Simulation summary

Ba4 O4 Rb1 in I4/m by a learned potential, at 300 K with vibrations, on a structure that the potential relaxed and DFT didn't => volume at 300 K with vibrations by a learned potential 24.89 Å³ per atom